DFT results

DFT-PBEsol gives a selenium atom occupying a ruthenium lattice site (Se(Ru)) in O2Ru (space group Pa-3) (1 in 8) a density of states N(E) averaged over approximately EF ± 0.4 eV of 0.539 states/eV per atom. r2SCAN+SOC gives an indium atom occupying a tin lattice site (In(Sn)) in Sb2SnZr5 (space group C2/c) (1 in 4) a density of states N(E) averaged over approximately EF ± 0.4 eV of 0.713 states/eV per atom. DFT-r2SCAN gives C5Y4 (space group Pbam) a density of states N(E) averaged over approximately EF ± 0.4 eV of 0.347 states/eV per atom. TM gives Ir6ScSi4 (space group P-6m2) a density of states N(E) averaged over approximately EF ± 0.4 eV of 0.344 states/eV per atom. DFT-r2SCAN predicts that an indium atom occupying a germanium lattice site (In(Ge)) (site 3 of 3) in AgGe4Pt3Sr2 (space group C222) (1 in 12) has a density of states N(E) averaged over approximately EF ± 0.4 eV of 0.419 states/eV per atom. TM gives La3CoBi (space group I4/mcm) a density of states N(E) averaged over approximately EF ± 0.4 eV of 0.719 states/eV per atom. DFT-r2SCAN predicts that the neutral tin vacancy (V(Sn)) (next to 3 Au and 3 Cu) in Au2CoCuSn4 (space group P3m1) (32-atom cell) has a density of states N(E) averaged over approximately EF ± 0.4 eV of 0.517 states/eV per atom. DFT-HSE06 gives CaGaInMg5 (space group C2/c) a density of states N(E) averaged over approximately EF ± 0.4 eV of 0.283 states/eV per atom. DFT-r2SCAN predicts that the neutral palladium vacancy (V(Pd)) in BBa2Pd6Sb (space group C2/m) (30-atom cell) (remark: doubtful: the average over energy may be far from the value at the Fermi level itself, and can even change the other way) has a density of states N(E) averaged over approximately EF ± 0.4 eV of 0.461 states/eV per atom. DFT-r2SCAN gives a tin atom occupying an aluminum lattice site (Sn(Al)) in AlC2Nb2W (space group P6_3mc) (1 in 8) a density of states N(E) averaged over approximately EF ± 0.4 eV of 0.409 states/eV per atom. DFT-r2SCAN predicts that CaV4O10 (space group Pm) has a density of states N(E) averaged over approximately EF ± 0.4 eV of 0.188 states/eV per atom, a spin polarisation in the vicinity of the Fermi level of 40.57 % and a maximum spin magnetic moment on a single atom of 0.616 μ_B. DFT-HSE06 gives a neutral In-on-Sn antisite in Ba5In2Sn (space group Fmmm) (32-atom cell) a density of states N(E) averaged over approximately EF ± 0.4 eV of 0.860 states/eV per atom. r2SCAN+D3(BJ) predicts that an iodine atom occupying a selenium lattice site (I(Se)) (site 2 of 3) in SSe3TaW (space group P-3m1) (1 in 18) has a density of states N(E) averaged over approximately EF ± 0.4 eV of 0.313 states/eV per atom. DFT-PBEsol gives a lead atom occupying a tin lattice site (Pb(Sn)) in Ag2HgLa4Sn (space group Pmmm) (1 in 4) a density of states N(E) averaged over approximately EF ± 0.4 eV of 0.964 states/eV per atom. rev-vdW-DF2 predicts that an indium atom occupying a tin lattice site (In(Sn)) (6-fold site) in LaRh6Sn4 (space group P-6m2) (25% In) has a density of states N(E) averaged over approximately EF ± 0.4 eV of 0.573 states/eV per atom. r2SCAN+SOC gives the neutral sulfur vacancy (V(S)) (site 3 of 7) in S7SeSnW3 (space group P3m1) (36-atom cell) (remark: doubtful: the cells may differ in a second way, such as a distortion that only some of them made, so their differences needn't come from the stated change) a density of states N(E) averaged over approximately EF ± 0.4 eV of 0.033 states/eV per atom. GAM gives AgCu6Ir (space group P4/mmm) a density of states N(E) averaged over approximately EF ± 0.4 eV of 0.537 states/eV per atom. DFT-PBEsol predicts that ordered TiTa0.5Nb0.5O4 (space group Immm) has a density of states N(E) averaged over approximately EF ± 0.4 eV of 0.527 states/eV per atom, a spin polarisation in the vicinity of the Fermi level of 19.27 % and a maximum spin magnetic moment on a single atom of 0.220 μ_B. BEEF-vdW gives Al2GaY8 (space group P-1) a density of states N(E) averaged over approximately EF ± 0.4 eV of 1.089 states/eV per atom. DFT-HSE06 gives SrLaCu2Sb2 (space group P-3m1) a density of states N(E) averaged over approximately EF ± 0.4 eV of 0.317 states/eV per atom. MGGAC gives the neutral palladium vacancy (V(Pd)) (site 3 of 3) in NiPd3Si4 (space group Pm) (32-atom cell) a density of states N(E) averaged over approximately EF ± 0.4 eV of 0.271 states/eV per atom. DFT-PBEsol gives the neutral iron vacancy (V(Fe)) (site 4 of 4) in Fe7Ni (space group R-3m) (32-atom cell) a density of states N(E) averaged over approximately EF ± 0.4 eV of 1.090 states/eV per atom, a spin polarisation in the vicinity of the Fermi level of -13.20 %, a total magnetization of the cell of 67.57 μ_B and a maximum spin magnetic moment on a single atom of 2.662 μ_B. OFR2 gives a neutral N-on-C antisite (site 1 of 2) in Nb3AlC2N2 (space group P3m1) (32-atom cell) a density of states N(E) averaged over approximately EF ± 0.4 eV of 0.426 states/eV per atom. HISS predicts that a neutral Zn vacancy (next to 2 V and 10 Zn) in VZn7 (space group Fm-3m) (32-atom cell) has a density of states N(E) averaged over approximately EF ± 0.4 eV of 0.290 states/eV per atom, a spin polarisation in the vicinity of the Fermi level of -12.36 %, a total magnetization of the cell of 11.6 μ_B and a maximum spin magnetic moment on a single atom of 2.712 μ_B.